First-principles data

cubic ZrRu2In intermetallic (Fm-3m) was studied in rev-vdW-DF2, where its electronic DOS in a window of about ±0.2 eV centered on the Fermi energy equals 1.064 states/eV per atom and its average electron speed at the Fermi level equals 2.963 10⁵ m/s.

Within MACE-MPA-0 (machine-learned potential), rhombohedral C3NNb6 (R3) is found to have a shear modulus (VRH average) of 109.0 GPa, a Hill-averaged Young's modulus of 288.0 GPa, an elastic stiffness coefficient c11 of 400.7 GPa, an elastic stiffness coefficient c12 of 187.8 GPa, an elastic stiffness coefficient c13 of 204.9 GPa and an elastic stiffness coefficient c33 of 412.9 GPa.